Simulation summary

r2SCAN+rVV10 shifted to the HSE06 gap gives hexagonal MoAt<sub>3</sub> in No. 193 a real part of the refractive index at 589 nm with the electric field perpendicular to c of 3.16 and a refractive index n in the crystallographic c direction at λ = 589 nm of 3.68.
DFT-r2SCAN predicts that rhombohedral YZnPO in No. 166 has an E(VB) − E(VB−1) of 0.00 eV.